| Formula | Space group | Functional | Bulk modulus B [GPa] |
|---|---|---|---|
| CaPdPtGe<sub>2</sub> | No. 129 | r2SCAN | 111 |
| V<sub>3</sub>PdCu | No. 107 | r2SCAN | 159 |